crystal & symmetry & case & theory & remark & result \\
\hline
reaction Hf(CH3O)(MeCp)2(NH2)* → Hf(CH3OH)(MeCp)2(NH)* on Hf/N-terminated HfN(100) & - & - & harmonic transition-state theory on rev-vdW-DF2 & this method missed its lab check on barriers; the barrier may be far too high, as the path may not begin at the reactant's lowest pose & log10 of the forward rate constant in s⁻¹ at 200 °C -17.1; log10 of the forward rate constant in s⁻¹ at 300 °C -11.7; log10 of the forward rate constant in s⁻¹ at 400 °C -8.0 \\
indium gallium oxide (amorphous, 1 In per 1 Ga) & - & O atom (bonded to 3 In and 1 Ga; to 2 In and 1 Ga without the defect; 2.46 Å from the defect) at an O vacancy holding one H (charge -1; as H on metal; the missing O was bonded to 3 In and 1 Ga; nearest metals Ga at 1.7 Å, In at 2.0 Å, In at 2.4 Å, In at 2.7 Å and In at 2.9 Å) & HSE06 on r²SCAN geometries & such values missed their lab check; a learned potential made the glass; the structure isn't a minimum in HSE06; it may ionize in a larger cell; metals trap two of the electrons, and in HSE06 such forms are almost never as stable as charge +1 & nuclear quadrupole coupling constant C_Q of ¹⁷O 2.87 MHz \\
clean InAs(110) surface & - & neutral Cd atom on In's site, 1.57 nm² slab cell & rev-vdW-DF2//r²SCAN+rVV10 & r2SCAN+rVV10 missed its lab check & segregation energy from the sixth atomic layer to the top atomic layer, negative if favourable 0.00 eV; segregation energy, 6th atomic layer → 2nd atomic layer (negative = favourable) 0.01 eV; segregation energy from the 6th to the 3rd atomic layer, negative if favorable 0.02 eV; fourth-layer segregation energy, referenced to the sixth layer, negative if favourable 0.00 eV \\
the reaction Si3H8* → SiH3SiH2SiH2* + H* on Si-terminated NbSi2(10-12) precovered with 3.9 N(CH3)2 per nm² & - & 1.53 nm² cell & harmonic transition-state theory on rev-vdW-DF2 & this method missed its lab check on clean surfaces' barriers; the layer rearranges into a higher form than its reference, and a lower one may exist; an adsorbate has partly split; an adsorbed state may be short-lived; the surface itself rearranges & log10 of the backward rate constant in site⁻¹ s⁻¹ at 300 °C and unit coverages 7.0 \\
aqueous-phase Si–N bond breaking by HF in silicon nitride modeled by the Si(NH2)2(OH)-NHSiH3 cluster & - & 6 additional explicit water molecules, 1 M etchant, associative mechanism & ωB97M-V/SMD//B3LYP-D4 & this method missed its lab check; the change with temperature is unreliable; probably overstates the barrier, as another protonated group would leave first; ωB97M-V's Si-N barriers are far below those from measured etch rates & ΔG‡ at 80 °C (maximum rise in G from the reactants or any prior minimum) 35.4 kJ/mol; log10 of the per-bond transition state theory rate in s⁻¹ at 80 °C in 1 M etchant 7.6 \\
ZrO2:Se in the polar Pca21 orthorhombic phase, 6.25% anion-site substitution & - & stress-free conditions, Zr32O60Se4 computational cell, 32 formula units reversing polarization by the lowest-barrier unconstrained path located & LDA & not checked against measurements & barrier height for polarization switching 25.2 meV per formula unit \\
hydrogen interstitial defect in amorphous In-Si-Zn oxide of metal composition In:Si:Zn = 3:1:2 & - & number of atoms: 145, sample index: 1, Fermi level: CBM, reference: ½H2 & HSE06 & a learned potential made the glass; the activation energy is too high, to judge by measurements on In-Ga-Zn oxides & E_f + Em (lowest formation energy, long-range migration barrier), q = +1 0.22 eV \\
β-Ga2O3 & C2/m & Fe on Ga's site next to Li on Ga's site, in its lowest form at each charge & DD-r²SCAN & not checked against measurements & relaxation volume ΔV_rel of the 0 charge state 0.0 Å³ \\
clean NiAl(110) surface & - & ordered monolayer of the amine C10H6F17N (R-NH2 → RNH2*, R = 1H,1H,2H,2H-perfluorodecyl) & optB88-vdW on rev-vdW-DF2 geometries & not checked against measurements; a small difference, which magnifies errors & differential reaction energy per molecule from 2.47 to 2.89 molecules/nm² (negative = favorable) -2.2 eV; differential reaction energy per molecule from 2.89 to 3.46 molecules/nm² (negative = favorable) -1.6 eV \\
AlRu & #221 & boron atoms inserted at random interstitial positions, N_defects/N_sites = 2.8/100, static ions, directional average & r²SCAN + Kubo-Greenwood on PBEsol geometries & not checked against measurements & residual resistivity ρ0 8.5 μΩ cm; residual electrical resistivity normalized by defect concentration 3.0 μΩ cm per % of sites \\
uncharged 180° domain wall in an SnS-type monolayer of Pb2STe (Pb and S above, Pb and Te below) & - & supercell of 6 cells with a pair of walls, initialized on a top-metal row & LDA & not checked against measurements; the wall may be at a saddle, and functionals differ widely & σDW (negative if stripe domains are more stable) 13.88 meV/Å; polar displacement ratio u_max/u0 (peak between walls over uniform layer) 1.01 \\
Ge & - & complex of a substitutional In dopant and a substitutional N dopant, experimental lattice constants, q = 0 & r²SCAN & - & mean Bader charge per atom for 3 Ge atoms lying 2.6 Å from the defect center 0.40 e; mean Bader charge per atom for 3 Ge atoms lying 3.3 Å from the defect center -0.13 e; mean Bader charge per atom for 5 Ge atoms lying 4.0 Å from the defect center -0.01 e; mean Bader charge per atom for 2 Ge atoms lying 4.3 Å from the defect center 0.00 e; mean Bader charge per atom for 2 Ge atoms lying 4.7 Å from the defect center -0.01 e; Bader effective charge of an individual Ge atom at a distance of 4.8 Å from the defect center -0.01 e \\
a-In–Ga–Zn–O with cation ratio In:Ga:Zn = 3:2:1 & - & O atom (bonded to 1 In, 2 Ga and 1 Zn; to 1 In and 2 Ga without the defect; 3.34 Å from the defect) at an O vacancy (charge +2; the missing O was bonded to 1 In, 1 Ga and 1 Zn; nearest metals Ga at 2.1 Å, Zn at 2.1 Å, In at 2.2 Å, Ga at 3.1 Å and Ga at 3.3 Å) & LAK on r²SCAN geometries & such values missed their lab check; a learned potential made the glass & nuclear quadrupole coupling constant C_Q of ¹⁷O 2.08 MHz \\
monoclinic ZrO2 & #14 & complex of a F dopant on an O site and a Si dopant on a Zr site, charge 0, spin 1/2, on the O site with 4 Zr at a mean 2.21 Å, about C1 symmetry, nucleus: Si with 3 O at 1.66 to 1.68 Å, part of the defect and with the most spin & r²SCAN on HSE06 geometries & this charge is never the stable one & spin density integrated over the atom's Voronoi cell 0.608 electrons \\
amorphous In-Ga-Zn oxide (In:Ga:Zn = 4:1:1) & - & H atom (neighbours In at 2.06 Å (which has 5 O), In at 2.12 Å (4 O), In at 2.19 Å (4 O); nearest O at 2.71 and 2.75 Å) at an O vacancy holding one H (charge +1; as H on metal; the missing O was bonded to 3 In; nearest metals In at 2.1 Å, In at 2.2 Å, In at 2.2 Å, In at 3.0 Å and In at 3.5 Å) & HSE06 on r²SCAN geometries & such values missed their lab check, which had only other elements; a learned potential made the glass; the sign means little, as η is near 1 & ²H quadrupolar coupling constant (C_Q) -0.028 MHz; quadrupolar asymmetry parameter ηQ 0.94 \\
a-In–Ga–Zn–O with cation ratio In:Ga:Zn = 2:3:1 & - & O atom (bonded to 1 In and 2 Ga; 2.80 Å from the defect) at an O vacancy holding two H (charge 0; as two H on metals; the missing O was bonded to 2 In and 1 Ga; nearest metals Ga at 1.8 Å, In at 2.1 Å, In at 2.5 Å, Ga at 3.0 Å and Zn at 3.0 Å) & LAK on r²SCAN geometries & such values missed their lab check; a learned potential made the glass & nuclear quadrupole coupling constant C_Q of ¹⁷O 5.42 MHz \\
Si-Si scission by NH2O⁻(aq) (Si model cluster: SiF3-SiH3) & - & 3 additional explicit water molecules, 1 M etchant, associative mechanism & B3LYP-D4/C-PCM & this method missed its lab check & free energy difference at 25 °C between the two points that fix the ωB97M-V barrier (upper minus lower) 66.4 kJ/mol \\
β-Si3N4(0001), bare and reconstructed & - & recoil ejection of Si from the surface, Si atom held by 3 Si-N bonds to the surface, 0.66 Å below the outermost atom, recoil direction 25° from the outward normal with random open azimuth, 1.50 nm² cell, 0 K & r²SCAN molecular dynamics & not checked against measurements & estimated final outward KE of escaped SiN following a recoil of 19.74 eV 0.85 eV; estimated final outward KE of escaped SiN following a recoil of 20.83 eV 1.20 eV \\
cubic Y2O3 & - & complex of a N dopant on an O site and an Y vacancy, charge +4, C1 symmetry, local vibrational mode: the 5th highest of 6, mostly of atoms other than the defect's N & r²SCAN & - & modal KE fraction (O neighbour, 1.27 Å from defect N) 0.39; modal KE fraction (O neighbour, 1.26 Å from defect N) 0.29; modal KE fraction (O neighbour, 1.24 Å from defect N) 0.24; proportion of the vibrational mode's kinetic energy localised on the nitrogen of the defect 0.07 \\
reaction Ru(acac)2(CO)2* + O* → Ru(acac)2(CO)* + CO2* on Ru(0001) precovered with 7.5 O per nm² & - & 1.59 nm² cell, acac: acetylacetonate & harmonic transition-state theory on RPBE//rev-vdW-DF2 & only an estimate, as no saddle converged; may be too fast, as any rise to the separated fragments isn't counted & 200 °C forward rate constant per site at unit coverages, log10(k/s⁻¹) -9.5; 300 °C forward rate constant per site at unit coverages, log10(k/s⁻¹) -5.6; 400 °C forward rate constant per site at unit coverages, log10(k/s⁻¹) -2.8 \\
single Sb atom adsorbed on Al(111) & - & - & r²SCAN+rVV10 & - & adatom–Al bond length (shortest) at the most stable site 2.69 angstrom; adatom height at the lowest-energy site, relative to the outermost atom of the clean surface 2.13 angstrom; absolute value of the Hirshfeld-projected spin moment on the adatom, most stable site 0.00 μ_B; hcp-hollow energy minus fcc-hollow energy 0.134 eV \\
indium zinc oxide (amorphous, 1 In per 5 Zn) & - & O atom (neighbours Zn at 1.93 Å (which has 4 O), Zn at 1.95 Å (4 O), Zn at 1.99 Å (4 O), Zn at 2.04 Å (3 O); 2.34 Å from the defect) at an O vacancy holding one H (charge -1; as H on metal; the missing O was bonded to 1 In and 3 Zn; nearest metals Zn at 1.6 Å, Zn at 1.9 Å, In at 2.1 Å, Zn at 2.5 Å and Zn at 3.1 Å) & LAK ΔSCF on r²SCAN geometries & not checked against measurements; a learned potential made the glass; it may ionize in a larger cell; metals trap two of the electrons, and in HSE06 such forms are almost never as stable as charge +1; without the cell's charged background, about 0.2 eV higher per unit of positive charge & O 1s XPS binding energy shift vs. the mean over O atoms in the defect-free film -0.07 eV \\
pristine monoclinic ZrO2(-111) & - & reaction Zr(SCH3)2* + CH3SH(g) → Zr(SCH3)3* + H* (on O) at a top Zr atom (originally bonded to 6 O), lateral cell area of 1.33 nm² & r²SCAN+rVV10 & not checked against measurements; a state may be metastable & reaction energy of the ligand's uptake 0.14 eV \\
Al(001)/P4mm-BaTiO3(001)/Al(001) junction in short circuit & - & 16 cation planes thick, ending in TiO2 below and BaO above, fcc Al strained to fit the film, started as one domain, polarized away from the top interface & r²SCAN+rVV10 & not checked against measurements; an electrode reconstructed & through-thickness strain in the middle of the film relative to bulk strained to the same in-plane lattice -0.4 % \\
AlOs & #221 & vacancy-mediated Mn diffusion, on the Os sublattice, in a pair with one Os vacancy & r²SCAN & - & Bader charge on Mn at the saddle point 0.19 e; magnetic moment of Mn at the transition state 3.38 μ_B; saddle-point relaxation volume 3.7 Å³; minimum Mn-Al distance at the transition state 2.64 angstrom; minimum Mn-Os distance at the transition state 2.86 angstrom \\
2H polytype of WSe2 (P63/mmc) with chlorine replacing 6.25% of the selenium (2.0×10²¹ dopant atoms per cm³) & - & neutral dopants periodically arranged in the layered bulk, cell fixed to the undoped r2SCAN+rVV10 one, spin-orbit interaction omitted & r²SCAN on r²SCAN+rVV10 geometries & not checked against measurements & calculated forbidden energy gap of the dopant-free host 1.136 eV \\
clean AlN(11-20) surface & - & neutral Mg atom on Al's site, periodic cell with a 1.07 nm² cross section & r²SCAN+rVV10 & its k-points omit Γ, so the gap may be too wide & calculated gap of the thin slab with its surface states (with Mg in the fourth atomic layer) 0.11 eV; calculated gap of the thin slab with its surface states (with Mg in the fifth atomic layer) 0.05 eV \\
oxygen vacancy near the a-SiO2/a-InGaZnO4 interface & - & distance from interface 1 into the amorphous SiO2: 5.6 Å & TASK & one site in one model; shallow levels aren't counted; includes a wider rearrangement of the stack & charge state stable throughout the band gap of amorphous InGaZnO4 2 e \\
α-cristobalite SiO2(101) surface carrying 4.9 Si-H per nm² & - & surface Si atom (bonded to 3 O, and to O of the adsorbate; 0.1 Å below the adsorbate-free surface's top heavy atom; one of 2 alike) beside reacted O3 (split into OH (with H from the slab, on Si) and HO2 (with H from the slab, on Si)), surface concentration Γ = 0.61 nm⁻² & PBEsol ΔSCF on r²SCAN+rVV10 geometries & its lab check passed, but had no case like this; other products may be lower & Si 2p3/2 BE (vs. E_vac of the adsorbate-free surface, one-point calibration to experiment) 108.05 eV; Si 2p3/2 chemical shift referenced to the substrate's own Si 2p3/2 line -0.08 eV \\
single Fe atom adsorbed on Pt(100) & - & - & r²SCAN+rVV10 & this method missed its lab check on metal adatoms & adsorption energy referenced to the isolated gas-phase atom (negative if bound) -5.677 eV \\
clean Ta(110) & - & ordered monolayer of the sulfonic acid C6H6O3S (R-SO3H → RSO3* + ½ H2, R = phenyl), coverage 3.72 molecules nm⁻², 2 per surface cell & BEEF-vdW on rev-vdW-DF2 geometries & this kind of calculation missed its lab check; such changes were mostly too negative; a ring has leant over, and binds through its carbons & work function shift relative to the uncoated surface 0.03 eV \\
shorted Hf0.5Zr0.5O2-based FeCAP (Pca21 phase, (111) orientation) with Ir(111) electrodes & - & 6 cation planes thick, ordered alloy, fcc Ir strained to fit the film, abrupt single-domain model, polarization counted from cubic fluorite, with 1/2 F added for each outermost cation at its top interface, polarized toward the top interface & r²SCAN+rVV10 & not checked against measurements; includes any change in the interface's reconstruction & energy change from the stoichiometric interface (relative to F2 at 0 K, uncorrected) -3.47 eV per F added \\